MnP-type NiSi (Pnma), C migration by the interstitial mechanism, path: the lowest for long-range travel along one line by DFT-r2SCAN (remark: a rival form or path lies close; not checked against measurements) => volume of migration, defined as +∂Em/∂p 1.9 Å³, slope of migration energy vs. tensile biaxial strain in the (001) plane -88 meV/%, change in migration barrier per unit tensile strain, uniaxial stress along [100] -105 meV/%
one Na atom on free-standing single-layer trigonal-prismatic (1H) MoS2 with one top-face S vacancy, at 2% biaxial tensile strain by r2SCAN+rVV10 (remark: this method missed its lab check) => E_ads at the most favorable site, referenced to the isolated atom, positive for binding 2.65 eV, transition-state energy for penetration relative to the free atom 3.63 eV, formation energy at the most stable site, referenced to bulk Na -1.52 eV, energy change on moving one Na atom from the bulk to the transition state for crossing the sheet 4.76 eV, lowest-energy-site energy with respect to an adatom on the pristine monolayer -0.83 eV, energy at the through-sheet saddle point with respect to an adatom on the defect-free sheet 5.46 eV
the gas-phase ion-pair formation e⁻ + Mo(NtBu)2H2 → Mo(NtBu)2H⁺ + H⁻ + e⁻ by ωB97M-V//ωB97X-D3(BJ) (remark: not checked against measurements) => 0 K thermochemical threshold energy 8.92 eV
GaN(0001), with three F for every four top Ga atoms, 1.40 nm² slab cell by r2SCAN+rVV10 (remark: the polar slab has an unscreened field) => valence band maximum of the slab relative to vacuum -8.17 eV, conduction band edge position of the slab vs. vacuum -5.71 eV
the aqueous equilibrium [TeF6(OH)]⁻ ⇌ [TeOF6]²⁻ + H⁺ by ωB97M-V/SMD//B3LYP-D4 with no outer waters and a literature proton hydration energy (remark: this method missed its lab check; the method's mean absolute error on like measurements is 4.1 log units) => pKa value at 25 °C 1.7, ΔG° of reaction at 25 °C 9.6 kJ/mol
cyclic CH(SiH)CHCHCHCH adsorbed on Si-terminated NiSi2(111) by r2SCAN+rVV10//rev-vdW-DF2 (remark: the same calculation in rev-vdW-DF2 missed its lab check) => formation energy w.r.t. SiH4(g) + CH4(g) + H2(g) 5.42 eV
the gas-phase dissociation SiFCl2⁻ → SiCl2⁻ + F by ωB97M-V//ωB97X-D3(BJ) (remark: not checked against measurements) => dissociation energy at 0 K 6.31 eV
Al5W (P6_322, No. 182), W on the Al site (W_Al), Al sublattice, 2d sites by r2SCAN + defect scattering theory (remark: not checked against measurements; only the initial slope, as a whole at.% may add far less) => Tr(Δρ0)/(3c) (c → 0) 69.5 μΩ cm per at.%, residual resistivity increase per at.% of defects along [100], dilute limit 67.9 μΩ cm per at.%, c-axis residual resistivity per atomic percent in the dilute limit 72.7 μΩ cm per at.%
rhodium cluster containing 5 atoms, supported on copper(100), best structure from the search, no reaction with the substrate by RPBE (remark: the same calculation in r2SCAN+rVV10 missed its lab check; a larger cell may hold a lower, longer shape) => adatom detachment energy (one atom, final state an isolated adatom) 0.57 eV
bare NiAl(110), B atom (bonded to 3 Cl, and to Ni of the surface) of intact adsorbed BCl3, coverage 1.08 per nm² by RPBE ΔSCF on r2SCAN+rVV10 geometries (remark: not checked against measurements) => EB(B 1s) + Φ(adsorbate-free surface) − EB(B 1s of B bonded to 3 Cl in gas-phase BCl3) -3.86 eV
SiH3SiH* → SiH3* + SiH* on Si-terminated IrSi(011) (b < a < c) by rev-vdW-DF2 (remark: not checked against measurements) => reaction energy at infinite separation of the adsorbed species -0.91 eV
Al:HfO2 in the antipolar Pbca phase, 6.25 cation% Al, with compensating V_O on 1.56% of O sites, in-plane lattice fixed to the polar phase's (001) plane at +1% biaxial strain, most stable orientation of this phase, one Hf30Al2O63 special quasirandom structure by r2SCAN+rVV10 (remark: not checked against measurements) => short lattice constant of the pseudocubic cell 4.937 Å, pseudocubic lattice parameter bpc, with apc ≤ bpc ≤ cpc 5.048 Å, longest pseudocubic lattice parameter 5.275 Å